With HSE06, we obtain for TiSeS2 [P21/m] (carriers: electrons) an effective mass m* of electrons along the axis of smallest mass from the HSE06 hybrid functional of 0.16 m_0, a maximum eigenvalue of the electron effective mass tensor at the HSE06 level of 9.56 m_0, an assured conduction-band density of states effective mass at the HSE06 level of 1.31 m_0, a HSE06 conduction-band complexity factor of 5.6, an assured n-type complexity factor calculated with the HSE06 hybrid functional of 5.5 and a min[E_CB2(k) − E_CB1(k)] for k near the CBM (HSE06) of 0.31 eV.